Calculated properties

monoclinic ScCe₂Li₃Se₆ (#12) by DFT (r2SCAN) -> number of electrons in occupied 5d states per Ce atom 1.8, number of electrons in occupied 4f states per Ce atom 1.2, centre of gravity of the occupied Ce 4f states with respect to the top of the valence band -0.25 eV, number of electrons in occupied 3d states per Sc atom 1.6, number of electrons in occupied 4p states per Se atom 4.8, centre of gravity of the occupied Se 4p states with respect to the top of the valence band -2.93 eV
rhombohedral Lu₇Cs₂CCl₁₈ (#148) by r²SCAN+rVV10 -> bulk modulus B 25.5 GPa
orthorhombic ZnCd₂S₃ (#44) by DFT (r2SCAN) -> C44 31.8 GPa, C55 31.1 GPa, C66 11.9 GPa
monoclinic Pt₂Pd₅La₄ (#10) by DFT (r2SCAN) -> Fermi-level DOS projected onto La 5d orbitals (per eV per La atom) 0.64, Fermi-level DOS projected onto La 4f orbitals (per eV per La atom) 0.057, Fermi-level DOS projected onto Pd 4d orbitals (per eV per Pd atom) 0.19, Fermi-level DOS projected onto Pt 5d orbitals (per eV per Pt atom) 0.18
cubic Mo₄GaTe₈ (#216) by r²SCAN+rVV10 shifted to the HSE06 gap -> direct-transition absorption coefficient α(589 nm) 11 per μm, ideal PCE at 0.5 μm absorber thickness (direct transitions only) 22.4 %
orthorhombic Ga₂AgLa₆ (#71) by DFT (r2SCAN) -> mean Bader charge on lanthanum atoms 0.80 e, mean Bader charge on silver atoms -1.76 e, mean Bader charge on gallium atoms -1.51 e
La3PtSi2 (Pnma) by DFT (r2SCAN) -> magnetization M 0.1 μB/atom
monoclinic ZnRh₃ (#12) by DFT (r2SCAN) -> R at λ = 450 nm 69 %, R at λ = 550 nm 70 %, R at λ = 633 nm 72 %, R at λ = 650 nm 72 %
tetragonal PaBaRbO₄ (#107) by r²SCAN+SOC -> spin-orbit split-off energy 1.25 eV, magnitude of the valence-band spin splitting 78 meV, valence-band linear Rashba/Dresselhaus spin-splitting coefficient 0.39 eV Å, conduction band spin-splitting energy 49 meV, k-linear conduction-band spin-splitting coefficient 0.17 eV Å
hexagonal Zr₄InN₃ (#194) by DFT (r2SCAN) -> ħω_p 2.46 eV, square root of the mean-square Fermi velocity 3.64 ×10⁵ m/s, product of electrical resistivity ρ and carrier mean free path λ 31.9 ×10⁻¹⁶ Ω m², minimum unscreened plasma frequency 2.42 eV, maximum plasma energy ħω_p 2.55 eV, resistivity–mean free path product along the best axis 30.4 ×10⁻¹⁶ Ω m²
La2Fe5Co12 (R-3m) by DFT (r2SCAN) -> number of electrons in occupied 3d states per Co atom 7.7, occupied Co 3d band center relative to the Fermi level -2.66 eV
hexagonal SnGaSr (#194) by DFT (r2SCAN) -> C11 94.6 GPa, C12 24.4 GPa, C13 27.6 GPa, C33 50.8 GPa, C44 34.9 GPa
triclinic C₈H₈Ag₂N₆O₁₁Zn (#2) by r²SCAN+rVV10 -> electron effective mass parallel to the layers 36 m_e, density-of-states mass of conduction electrons 8.0 m_e, effective conduction band density of states (300 K) 5.7e+20 cm^-3, splitting between the lowest and second-lowest conduction bands 0.09 eV, effective hole mass 19 m_e, effective mass of holes within the layers 19 m_e
Nb14InSn (Cmmm) by DFT (r2SCAN) -> mean atomic volume 18 A^3/atom
Nd2Co12P7 (P-6) by DFT (r2SCAN) -> mean atomic volume 12 A^3/atom
Y2Ni3P4 (P-4m2) by hybrid DFT (HSE06) -> calculated bandgap energy 0.0 eV
hexagonal Co₃SrB₂ (#191) by DFT (r2SCAN) -> avg. Bader vol. (Sr) 14.4 Å³, avg. Bader vol. (Co) 11.7 Å³, avg. Bader vol. (B) 8.7 Å³
tetragonal Ag₅La₄Sb₇ (#121) by r²SCAN+rVV10 -> Vzz at the La nucleus 4.60 ×10²¹ V/m², electric field gradient asymmetry η at the lanthanum nucleus 0.45, size of the La NMR quadrupolar coupling CQ 22.9 MHz, highest ν_NQR(La) 4.81 MHz
monoclinic PuCuBr₅ (#15) by r²SCAN+U+rVV10 -> width of the fully spin-polarized energy window below the VBM 0.22 eV, absolute difference between majority- and minority-spin CBM energies 1.55 eV
orthorhombic Sn₆PdLa₂ (#38) by DFT (r2SCAN) -> ħω_p 3.38 eV, square root of the mean-square Fermi velocity 6.60 ×10⁵ m/s, product of electrical resistivity ρ and carrier mean free path λ 30.7 ×10⁻¹⁶ Ω m², minimum unscreened plasma frequency 1.74 eV, maximum plasma energy ħω_p 4.06 eV, resistivity–mean free path product along the best axis 21.8 ×10⁻¹⁶ Ω m²
monoclinic La₆S₅ (#12) by r²SCAN+rVV10 -> mean Bader charge on lanthanum atoms 1.38 e, mean Bader charge on sulfur atoms -1.61 e
cubic BiInPt (#216) by DFT (r2SCAN) -> ħω_p 5.88 eV, square root of the mean-square Fermi velocity 9.63 ×10⁵ m/s, product of electrical resistivity ρ and carrier mean free path λ 14.0 ×10⁻¹⁶ Ω m²
cubic CuCo₄Nb (#216) by DFT (r2SCAN) -> Re εr at 633 nm wavelength -1.8, imaginary relative permittivity (2nk) at 633 nm 27
tetragonal Sn₃AuPt₄La₂ (#115) by DFT (r2SCAN) -> CIELAB lightness L* 76, CIE 1976 a* coordinate -3, CIE 1976 b* coordinate 10, CIELAB chroma C* 11